According to rev-vdW-DF2, AuCu3-type YSn3 (space group Pm-3m) (remark: doubtful) has a density of states within about 0.2 eV of the Fermi level of 0.511 states/eV per atom and a mean Fermi velocity of 6.903 10⁵ m/s.

At the MGGAC level, Y2MnIr4As3 (space group P-4m2) (remark: not the ground state) shows a density of states within about 0.2 eV of the Fermi level of 0.439 states/eV per atom, a spin polarisation near the Fermi level of -29.63 % and a largest spin moment on one atom of 3.527 μB.

At the LDA+SOC level, tin carbide (space group P-4m2) shows a density of states within about 0.2 eV of the Fermi level of 0.356 states/eV per atom.

At the HSE06 hybrid DFT level, CoMn3 (space group P4/nmm) (remark: doubtful: the cell isn't fully relaxed) shows a density of states within about 0.2 eV of the Fermi level of 0.337 states/eV per atom, a spin polarisation near the Fermi level of -20.45 % and a largest spin moment on one atom of 4.434 μB.

According to r2SCAN meta-GGA, MgRuCuZn (space group Pmmm) ((001) biaxial strain, ε = +1.2%) has a density of states within about 0.2 eV of the Fermi level of 0.417 states/eV per atom, a mean Fermi velocity of 4.501 10⁵ m/s, an energy relative to the unstrained cell of 3.018 meV/atom and a mean in-plane stress, positive in tension of 2.891 GPa.

At the SOGGA level, BaYPdNiO5 (space group P4mm) (at 2.5 GPa) shows a density of states within about 0.2 eV of the Fermi level of 0.270 states/eV per atom.

At the vdW-DF-C09 level, RbKSc2P2O (space group I4mm) (on the lattice of RbKSc2As2O) shows a density of states within about 0.2 eV of the Fermi level of 0.188 states/eV per atom.

According to DFT-LDA, Au3AsSeS2 (space group Cm) (remark: doubtful) has a density of states within about 0.2 eV of the Fermi level of 0.089 states/eV per atom.

According to WC, Mn2CoIn (space group F-43m) (+3.6% biaxial strain in the (001) plane) (remark: doubtful) has a density of states within about 0.2 eV of the Fermi level of 0.711 states/eV per atom, a mean Fermi velocity of 2.019 10⁵ m/s, a spin polarisation near the Fermi level of -7.26 %, a largest spin moment on one atom of 3.084 μB, a magnetocrystalline anisotropy (positive for an easy axis) of -0.058 meV/atom and a magnetocrystalline anisotropy per volume (positive for an easy axis) of -0.676 MJ/m³.

At the revTPSS level, Mg2Y3 (space group P4/mmm) (at 1.5 GPa) shows a density of states within about 0.2 eV of the Fermi level of 1.308 states/eV per atom.

According to WC, MnPt4Co5 (space group P4/m) has a density of states within about 0.2 eV of the Fermi level of 1.324 states/eV per atom, a spin polarisation near the Fermi level of -49.55 % and a largest spin moment on one atom of 3.042 μB.

According to LDA (VWN), Ti4SnC2Se (space group P-6m2) has a density of states within about 0.2 eV of the Fermi level of 0.459 states/eV per atom.